Task: estimate the r²SCAN result for ZrTiAl amorphous alloy (atomic ratio Zr:Ti:Al = 63:24:13) (remark: a learned potential made the glass; this method failed its lab check).
Answer: thermal conductivity at 300 K 5.17 W m⁻¹ K⁻¹, κ<sub>el</sub>(300 K) 4.59 W m⁻¹ K⁻¹ and lattice thermal conductivity κ<sub>L</sub> at 300 K 0.58 W m⁻¹ K⁻¹

Q: What does r²SCAN give for WAlTa amorphous alloy (atomic ratio W:Al:Ta = 75:18:7) (remark: a learned potential made the glass; some cells are partly ordered; this method failed its lab check)?
A: The thermal conductivity at 300 K is 4.93 W m⁻¹ K⁻¹, the κ<sub>el</sub>(300 K) is 4.42 W m⁻¹ K⁻¹ and the lattice thermal conductivity κ<sub>L</sub> at 300 K is 0.51 W m⁻¹ K⁻¹.

Q: What does r²SCAN give for amorphous Ta62Cu23Ir8Pt7 (remark: a learned potential made the glass; some cells are partly ordered; this method failed its lab check)?
A: The thermal conductivity at 300 K is 5.05 W m⁻¹ K⁻¹, the κ<sub>el</sub>(300 K) is 4.53 W m⁻¹ K⁻¹ and the lattice thermal conductivity κ<sub>L</sub> at 300 K is 0.52 W m⁻¹ K⁻¹.

Task: estimate the r²SCAN result for amorphous W50N39Si11 (remark: a learned potential made the glass; this method failed its lab check).
Answer: thermal conductivity at 300 K 2.78 W m⁻¹ K⁻¹, κ<sub>el</sub>(300 K) 2.32 W m⁻¹ K⁻¹ and lattice thermal conductivity κ<sub>L</sub> at 300 K 0.45 W m⁻¹ K⁻¹

Q: What does r²SCAN give for amorphous Ni51N28Si21 (remark: a learned potential made the glass; the alloy has partly unmixed; this method failed its lab check)?
A: The thermal conductivity at 300 K is 3.25 W m⁻¹ K⁻¹, the κ<sub>el</sub>(300 K) is 2.58 W m⁻¹ K⁻¹ and the lattice thermal conductivity κ<sub>L</sub> at 300 K is 0.67 W m⁻¹ K⁻¹.

Q: What does r²SCAN give for WZn amorphous alloy (atomic ratio W:Zn = 76:24) (remark: a learned potential made the glass; some cells are partly ordered; this method failed its lab check)?
A: The thermal conductivity at 300 K is 4.91 W m⁻¹ K⁻¹, the κ<sub>el</sub>(300 K) is 4.33 W m⁻¹ K⁻¹ and the lattice thermal conductivity κ<sub>L</sub> at 300 K is 0.58 W m⁻¹ K⁻¹.

Task: estimate the r²SCAN result for Ni<sub>3</sub>Nb<sub>2</sub> amorphous alloy (remark: a learned potential made the glass; this method failed its lab check).
Answer: thermal conductivity at 300 K 5.99 W m⁻¹ K⁻¹, κ<sub>el</sub>(300 K) 5.16 W m⁻¹ K⁻¹ and lattice thermal conductivity κ<sub>L</sub> at 300 K 0.84 W m⁻¹ K⁻¹

Task: estimate the r²SCAN result for WNbB amorphous alloy (atomic ratio W:Nb:B = 50:12:38) (remark: a learned potential made the glass; this method failed its lab check).
Answer: thermal conductivity at 300 K 4.77 W m⁻¹ K⁻¹, κ<sub>el</sub>(300 K) 4.27 W m⁻¹ K⁻¹ and lattice thermal conductivity κ<sub>L</sub> at 300 K 0.50 W m⁻¹ K⁻¹